| Formula | Space group | Case | Theory | Remark | Result |
|---|---|---|---|---|---|
| Cs3ClBr2 | P-3m1 | (10-10) surface, 17.4 Å film | r2SCAN | doubtful: two programs disagree under PBEsol | conduction band minimum below the vacuum level 0.5 eV |
| Hf6FeTe2 | P31m | P substituting for Te, 1 in 6 | LAK | - | average DOS within approximately ±0.4 eV of the Fermi level 0.598 states/eV per atom |
| barium platinum antimonide BaPt2Sb2 | C2/m | V(Ba)^{×} defect, 40 atoms per supercell, pure elements as reference | HSE06 | doubtful: it includes the strain energy of another functional's geometry | formation enthalpy 3.9 eV |
| SnGe6Si | I-4 | - | HSE12 | - | E_onset (α = 10 μm⁻¹) 2.075 eV; R at 589 nm 43.64 %; refractive index at a wavelength of 589 nm 4.834; extinction coefficient k at 589 nm 0.522; refractive index at a wavelength of 193 nm 1.153; extinction coefficient k at 193 nm 3.009 |
| Y3AgZn2 | P4/mmm | (110) surface, 10.0 Å film | PBEsol | - | work function φ 3.5 eV |
| CaPd4Au8 intermetallic | C2/m | - | BLYP | - | average DOS within approximately ±0.4 eV of the Fermi level 0.370 states/eV per atom |
| In2HfCl2Br4 | C2/m | - | optB88-vdW | doubtful: it includes the strain energy of another functional's geometry | enthalpy of formation -1.6 eV/atom |
| hafnium zirconium tantalum nitride Hf9Zr13Ta2N24 | P31m | middle impurity pair | r²SCAN+SOC | - | average DOS within approximately ±0.4 eV of the Fermi level 0.266 states/eV per atom |
| Cu2TeSe3 | Cc | - | r²SCAN+SOC | - | hole effective mass (harmonic mean over directions) 0.648 m_0 |
| Cu2SiSeTe2 | Cmc21 | - | HSE06 | - | calculated band gap 1.0 eV |
| Y2Pd4GaSn3 intermetallic | P-4m2 | V(Pd)^{×} defect (site 3 of 3), 30-atom host supercell | PBEsol | - | average DOS within approximately ±0.4 eV of the Fermi level 0.552 states/eV per atom |
| Ag2CuAl2 | Imm2 | (010) surface, 3.8 Å film | r2SCAN | - | work function φ 4.1 eV |
| Cu2SiSe4 | I-42m | - | PBEsol | - | average DOS within approximately ±0.4 eV of the Fermi level 0.636 states/eV per atom |
| La4Pt3Cu intermetallic | Pmm2 | Cu(i)^{×} defect, 32-atom host supercell | r2SCAN | - | maximum displacement of a host atom from its unrelaxed position 0.285 angstrom |
| Hf2Ni3CuAl2 | P3m1 | (11-20) surface, 10.2 Å film | PBEsol | - | average DOS within approximately ±0.2 eV of the Fermi level 0.709 states/eV per atom |
| TiNb3Al8 | Cm | - | r2SCAN | - | average DOS within approximately ±0.4 eV of the Fermi level 0.408 states/eV per atom; energy relative to the composition-weighted average of TiAl2 and NbAl2 in their Cmmm forms -2.436 meV atom⁻¹ |